DFT results

Compound & Symmetry & Theory & Remark & Zr$_{2}$TaSe$_{6}$–Hf$_{2}$TaSe$_{6}$ mixing energy (R$\bar{3}$ endmembers as reference) [meV/atom] \\
\hline
HfZrTaSe$_{6}$ & R3 & LDA & doubtful: it includes the strain energy of another functional's geometry & 0.029 \\